Calculated properties

compound	space group	case	functional	remark	result
AlTi	P4/mmm	free-standing wire, 0.78 nm across and running along [001],, indices of the four-atom cell, 12 atoms per repeat, as Al6Ti6	r2SCAN	-	share of the bulk's bonds lost in the ideal cut (bonds of up to 3.37 Å) 36 %; share of undercoordinated atoms in the ideal cut 100 %
gas-phase dissociation Ti(NMe2)2(OH)⁻ → Ti(NMe2)(OH)⁻ + NMe2	-	-	ωB97M-V//ωB97X-D3(BJ)	not checked against measurements; a ground state's spin is unsure; spin-contaminated	dissociation energy at 0 K 3.09 eV
Co(EtCp) adsorbed on Al/Co-terminated CoAl(110)	-	-	rev-vdW-DF2	this method missed its lab check	formation energy (against Co(s), CH4(g) and H2(g)) 5.85 eV
amorphous InGaZnO$_4$	-	In atom (neighbours O at 2.01, 2.13, 2.25, 2.49 and 2.58 Å; nearest metal Ga at 3.13 Å; 2.06 Å from the defect) with the most spin in its sphere at an O vacancy (charge +1; the missing O was bonded to 3 In and 1 Zn; nearest metals In at 2.1 Å, In at 2.3 Å, In at 2.4 Å, Zn at 2.4 Å and Zn at 3.0 Å)	LAK on r²SCAN geometries	not checked against measurements; a learned potential made the glass; it may ionize in a larger cell; the isotropic part lacks core polarization; this form is never the stable one in HSE06	isotropic ¹¹⁵In hyperfine coupling 3215 MHz; principal ¹¹⁵In hyperfine value (smallest in size) 3149 MHz; principal ¹¹⁵In hyperfine value (middle in size) 3155 MHz; principal ¹¹⁵In hyperfine value (largest in size) 3341 MHz
In-Ga-Zn oxide (amorphous, 1:3:2 metal atomic ratio)	-	O atom (bonded to 1 In, 1 Ga and 2 Zn at 1.86 to 2.25 Å), defect-free, melt-quenched sample 7	HSE06 on r²SCAN geometries	such values missed their lab check; a learned potential made the glass	quadrupole coupling C_Q of ¹⁷O 3.44 MHz
michenerite (PdBiTe)	-	geometry optimized at the r²SCAN level	r²SCAN + Boltzmann transport with a constant mean free path	this method missed its lab check; without dispersion, so weakly bound layers or chains may lie too far apart; the mean Hall coefficient's sign depends on the scattering that is assumed; the bands' parts of the mean Hall coefficient nearly cancel, so unequal scattering could change even its sign	ordinary weak-field Hall coefficient at 295 K (negative if electron-like) 1.70 ×10⁻¹⁰ m³/C
fluorinated α-Al$_2$O$_3$ (0001) surface with an F coverage of 15.3 nm⁻²	-	reaction Al(OCH3)* + F* + Si(CH3)3(OCH3)(g) → Al(OCH3)2* + SiF(CH3)3(g) at a top Al atom (originally bonded to 3 O and 3 F), surface area of 1.37 nm² per cell	RPBE//r²SCAN+rVV10	not checked against measurements; a state may be metastable	reaction energy of the ligand's uptake 0.11 eV
HF$_2$⁻ attack in aqueous solution that breaks the Si–Si bond of SiF-Si at a (111)-type corner of a ten-atom silicon cage passivated with hydrogen	-	with 3 extra explicit water molecules and 1 M etchant, via an associative route	ωB97M-V/SMD//B3LYP-D4	this method missed its lab check	gas-phase electronic part of the Gibbs energy barrier at 25 °C -36.9 kJ/mol; continuum solvation part of the Gibbs energy barrier at 25 °C 71.4 kJ/mol; zero-point part of the Gibbs energy barrier at 25 °C -4.5 kJ/mol; thermal enthalpy part of the Gibbs energy barrier at 25 °C 0.6 kJ/mol; entropic (-TΔS) part of the Gibbs energy barrier at 25 °C 53.7 kJ/mol
reaction 1/2 [RuCl4]2(g) → Ru(s) + 2 Cl2(g)	-	-	ωB97M(2) with measured sublimation enthalpies	the same calculation in ωB97M-V missed its lab check	reaction enthalpy at 298 K 1.89 eV
gas-phase reaction GaMe2(OtBu) → GaMe2(OH) + Me2C=CH2	-	-	ωB97M-V//PBE0-D3(BJ)	not checked against measurements	reaction enthalpy at 298 K 57.6 kJ/mol; Gibbs energy of reaction at 298 K and 1 bar 3 kJ/mol; Gibbs energy of reaction at 500 K and 1 bar -36 kJ/mol; Gibbs energy of reaction at 700 K and 1 bar -74 kJ/mol
gas-phase reaction RuCpEt(CO)2 + H2O → RuEt(OH)(CO)2 + CpH	-	-	PBE0-D3(BJ)	-	magnitude of the transition state's imaginary frequency 552 cm-1; O-H distance in the transition state (breaking bond) 1.451 Å; Ru-C distance in the transition state (breaking bond) 3.153 Å; C-H distance in the transition state (forming bond) 1.218 Å; Ru-O distance in the transition state (forming bond) 2.049 Å
anatase TiO$_2$	I4$_1$/amd	substitutional fluorine impurity at the oxygen site, q = +1	r2SCAN	such values missed their lab check, which had only other elements	initial-state Ti 2p binding-energy shift from the perfect crystal (mean over 2 atoms 2.1 Å from the defect's centre) 0.04 eV; initial-state Ti 2p binding-energy shift from the perfect crystal (one atom 2.2 Å from the defect's centre) 0.16 eV; initial-state Ti 2p binding-energy shift from the perfect crystal (mean over 2 atoms 4.3 Å from the defect's centre) 0.18 eV
C-decorated 52.2° Σ75 (3 $\bar{4}$ 0)/(2 $\bar{1}$1 10) asymmetric GB of CsCl-structured RuAl	-	lowest configuration found in the search, areal density 3.0 solute atoms/nm²	RPBE	not checked against measurements; the solute changed the boundary's structure	segregation energy from its most stable site in bulk RuAl (negative if bound) (mean per solute atom) -1.26 eV
sinoite (Si$_2$N$_2$O)	-	nitrogen vacancy, charge -2, spin 1/2, about C1 symmetry, nucleus: Si with 1 O at 1.64 Å and 3 N at 1.68 to 1.75 Å, 3.24 Å from the atom with the most spin	r²SCAN on HSE06 geometries	the isotropic part lacks core polarization	isotropic ²⁹Si hyperfine coupling a -64.0 MHz; axial ²⁹Si hyperfine coupling b (A∥ = a + 2b) -3.08 MHz
rocksalt TiN	Fm$\bar{3}$m	interstitial fluorine, in the lowest-energy configuration along its migration path	PBEsol	not checked against measurements	relaxation volume 12.2 Å³
C adatom defect in free-standing monolayer MoTe$_2$ (2H phase)	-	-	r²SCAN+rVV10	the same atoms are lower as another defect; such values missed their lab check	transition level above valence band (0/-2) 1.71 eV; transition level below conduction band (0/-2) -0.53 eV; transition level relative to the vacuum level (0/-2) -3.37 eV
SiGe (space group F-43m) doped with 2.2×10²⁰ cm⁻³ Al occupying 0.926% of the Ge sublattice	-	long-range-ordered alloy, regularly spaced neutral dopants, constrained to the pristine r2SCAN cell, no SO coupling	TASK on r²SCAN geometries	not checked against measurements	energy of the conduction valley at L relative to the band edge (undoped host) 0.541 eV; change on doping in the energy of the conduction valley at L relative to the band edge 0.005 eV
wurtzite ZnO	P63mc	Cr migration by the interstitial mechanism, path: the lowest for long-range travel within one plane, charge +3	PBEsol	the supercell may bias an open shell's anisotropy; not checked against measurements	lowest principal value of the saddle's elastic dipole less the ground state's orientation average (positive if it expands the crystal) 3.8 eV; middle principal value of the saddle's elastic dipole less the ground state's orientation average (positive if it expands the crystal) 7.7 eV; highest principal value of the saddle's elastic dipole less the ground state's orientation average (positive if it expands the crystal) 10.4 eV
ring fragment cyclo[CH(SiI$_3$)CHCHCHCH] adsorbed on the Si-terminated NiSi$_2$(111) facet	-	-	RPBE//rev-vdW-DF2	the same calculation in rev-vdW-DF2 missed its lab check	adsorption energy (negative if bound) -0.12 eV; formation energy (against HI(g), SiH4(g), CH4(g) and H2(g)) 4.75 eV
an O vacancy in amorphous Ga2O3	-	180-atom sample no. 5, Fermi level at the conduction band minimum, against ½O2	HSE06 (relaxed in HSE06)	a learned potential made the glass; not checked against measurements	lowest formation energy plus long-range migration barrier (charge +2) 5.31 eV
gas-phase reaction Si(CH3)3(N(C(CH3)(NCH3))(CH3)) → Si(CH3)3(N(C(CH3)(N))(CH3)) + CH3	-	-	optB88-vdW//PBE0-D3(BJ)	-	reaction enthalpy at 298 K 312.1 kJ/mol
surface reaction CH$_3$Br_ads → CH$_3$_ads + Br_ads on single-crystal Mo(110)	-	-	RPBE//rev-vdW-DF2	not checked against measurements	reaction energy (each species adsorbed separately) -2.13 eV
In-Ga-Zn oxide (amorphous, 3:1:2 metal atomic ratio)	-	O atom (bonded to 3 In and 1 Zn at 1.94 to 2.33 Å), defect-free, melt-quenched sample 1	HSE06 on r²SCAN geometries	such values missed their lab check; a learned potential made the glass	quadrupole coupling C_Q of ¹⁷O 1.76 MHz
a free-standing (111) film of 8 cation layers cut from polar orthorhombic (Pca21) ZrO2	-	polar axis c, with 4 × (O replaced by 2 F) on each face per 46 Å² cell	one-shot HSE06 on r²SCAN+rVV10 orbitals and geometries	not checked against measurements; includes the effect of the field from its faces' net charge	excess energy per surface area (mean of both faces, relative to the crystal and free HF and H2O at 0 K) -0.813 J/m²; energy relative to the bulk monoclinic (P21/c) phase and free HF and H2O at 0 K -82.8 meV per cation; energy change from the bare film (per O replaced by 2 F, taking up HF and giving off H2O, negative if favorable) -1.524 eV
gaseous Si(SiH3)3	-	name: tris(silyl)silicon	ωB97M-V//ωB97X-D3(BJ)	-	Si 3p share of the extra electron's orbital in the relaxed anion 65 %; Si 3s share of the extra electron's orbital in the relaxed anion 19 %; H 1s share of the extra electron's orbital in the relaxed anion 13 %; root-mean-square radius of the extra electron's orbital in the relaxed anion 2.0 Å
amorphous In-Zn-O with In:Zn = 1:3	-	Zn atom (bonded to 4 O; 3.70 Å from the defect) at an O vacancy holding one H (charge -1; as H on metal; the missing O was bonded to 1 In and 3 Zn; nearest metals Zn at 1.5 Å, Zn at 1.8 Å, In at 2.0 Å, Zn at 2.5 Å and Zn at 3.1 Å)	r2SCAN	not checked against measurements; a learned potential made the glass; it may ionize in a larger cell; metals trap two of the electrons, and in HSE06 such forms are almost never as stable as charge +1; without the cell's charged background, about 0.2 eV higher per unit of positive charge; with the core hole its sign may differ	initial-state Zn 1s binding-energy shift (relative to its element's mean in the defect-free film) -0.03 eV; initial-state Zn 1s binding-energy shift (relative to the same atom without the defect) 0.15 eV
reaction CH$_2$C(CH)O* + O* → CH$_2$C(C)O* + OH* on the Rh(111) surface	-	-	RPBE//rev-vdW-DF2	-	activation barrier from the separately adsorbed reactants 1.36 eV
freestanding (101)-oriented Hf$_{0.5}$Zr$_{0.5}$O$_2$ thin film 8 cation layers thick, cut from the ferroelectric orthorhombic Pca2_1 phase	-	1×2 slab, polar along c, layer-by-layer Hf/Zr ordering, each 74 Å² cell carrying 1 added OH⁻ on its positive face and as many H⁺ on its negative face	one-shot HSE06 on r²SCAN+rVV10 orbitals and geometries	not checked against measurements; sensitive to the arrangement of H; the k-mesh can miss a band edge	electron affinity (from the bulk band edge, polarization's positive face) 1.21 eV; electron affinity (from the bulk band edge, polarization's negative face) 1.90 eV
Gd–Si co-doped polar o-phase Hf$_{0.5}$Zr$_{0.5}$O$_2$ (Pca2_1) with Gd on 6.25% and Si on 3.12% of cation sites, compensated by vacancies on 1.56% of O sites	-	unstressed, one Zr$_{15}$Hf$_{14}$Gd$_2$SiO$_{63}$ SQS, uniform polarization inversion, polar → tetragonal → reversed polar	HSE06 on r²SCAN+rVV10 geometries	4f levels left out	theoretical band gap (at the transition state) 5.15 eV
surface reaction OOH_ads → OH_ads + O_ads on single-crystal W(110)	-	-	optB88-vdW//rev-vdW-DF2	not checked against measurements	reaction energy (each species adsorbed separately) -5.46 eV
a-HfO$_2$ with a surface OH coverage of 6.7 per nm²	-	dichlorobis(cyclopentadienyl)hafnium adsorbed on a full inhibitor layer of (dimethylamino)trimethylsilane (bound by SiMe3(NMe2) + H* → SiC3H9* + C2H7N; 2.5 per nm²), A = 1.19 nm² per cell	r²SCAN+rVV10	one patch of a glass that a learned potential made	shortest distance from the molecule's H to an inhibitor's H 2.11 Å; height of the precursor's Hf above the undisturbed layer's top heavy atom 0.4 Å; net Bader charge of the adsorbed molecule 0.00 e
NiAl	Pm-3m	Mg on Al's site	optB86b-vdW on r²SCAN geometries	not checked against measurements	solution energy (against bulk Mg and bulk Al) 0.90 eV